With HSE06-D3(BJ)//r2SCAN+rVV10, we obtain for MoO2Cl2 adsorbed on a full inhibitor layer of (dimethylamino)trimethylsilane (bound by SiMe3(NMe2) + H* → SiC3H9* + C2H7N; 3.1 per nm²), less one molecule per cell, on monoclinic HfO2(-111) hydroxylated to 2.3 OH/nm² at terminal sites and 2.3 OH/nm² at bridging sites (1.31 nm² cell) (remark: not checked against measurements; the reference layer relaxed to a lower form) a molecular adsorption energy (negative if bound) of -2.15 eV.

With RPBE//r2SCAN+rVV10, we obtain for the reaction C5H9O2* → C5H9O* + O* at a full inhibitor layer of pivalic acid (bound by tBuCOOH → C5H9O2* + ½ H2; 3.9 per nm²) on clean TiN(100) (1.78 nm² cell) (remark: r2SCAN+rVV10 missed its lab check on layers' densities and losses) an Ea of 2.22 eV.

With transition-state theory on optB88-vdW//r2SCAN+rVV10, we obtain for the reaction Ru(tmm)(CO)3 → C7H5O3Ru* + H* (by C-H scission; Ru(tmm)(CO)3 = tricarbonyl(trimethylenemethane)ruthenium) on Cu(110) (clean surface) (1.08 nm² cell, gas at 10 Pa) (remark: r2SCAN+rVV10 missed its lab check on sticking probabilities; a higher saddle may lie on the way; assumes that the H is carried off; the adsorbed molecule has a nearly broken bond; with estimated vibrations) a log10(r_net / s⁻¹) per site at 150 °C, competing reactions neglected of 0.7, a log10(r_net / s⁻¹) per site at 250 °C, competing reactions neglected of 3.1, a log10(r_net / s⁻¹) per site at 350 °C, competing reactions neglected of 4.1 and a log10(r_net / s⁻¹) per site at 450 °C, competing reactions neglected of 4.1.

Calculations on pentakis(dimethylamido)tantalum adsorbed on a full inhibitor layer of aniline (bound by aniline → C6H6N* + ½ H2; 2.7 per nm²), less one molecule per cell, on bare W(110) (1.48 nm² cell, gas at 10 Pa) with transition-state theory on optB88-vdW//r2SCAN+rVV10 (remark: not checked against measurements; with estimated vibrations) yield a log10 of the equilibrium fractional coverage by the intact molecule at 250 °C, ignoring reactions of -4.7.

Calculations on the reaction [C8H20NSi]* + HfCp(NMe2)3 → NMe2* + [C8H20NSi]Hf(C5H5)(NMe2)2* (HfCp(NMe2)3 = (cyclopentadienyl)tris(dimethylamido)hafnium) at a full inhibitor layer of butyl(dimethylamino)dimethylsilane (bound by SiMe2(nBu)(NMe2) → SiC8H20N* + ½ H2; 1.9 per nm²) on Ru(0001) (clean surface) (1.57 nm² cell) with r2SCAN+rVV10 (remark: not checked against measurements; from a constrained structure, not a true saddle) yield an energy of the transition state with respect to the separated reactants of 2.14 eV and an ETS − EIS, with the adsorbed state as initial state (IS) of 2.92 eV.

Calculations on the reaction Mo(C6H6)(C6H6·H)* + H2 → Mo(C6H6·H)(H2)* + C6H6 (with the co-reactant's H-H bond parted) on methylated amorphous SiO2 (a model of SiOCH), with 2.8 Si-CH3 and 1.4 OH per nm², carrying the product of O-H* + Mo(C6H6)2 → O-Mo(C6H6)(C6H6·H)* (1.45 nm² cell, gas at 10 Pa) with transition-state theory on ωB97M-V//r2SCAN+rVV10 (remark: not checked against measurements; a lower path may exist; one patch of a glass that a learned potential made; the adsorbed product is no minimum; the slab may have a lower form) yield a log10(r_net / s⁻¹) per site at 150 °C, competing reactions neglected of -7.2, a log10(r_net / s⁻¹) per site at 250 °C, competing reactions neglected of -5.2, a log10(r_net / s⁻¹) per site at 350 °C, competing reactions neglected of -3.7 and a log10(r_net / s⁻¹) per site at 450 °C, competing reactions neglected of -2.7.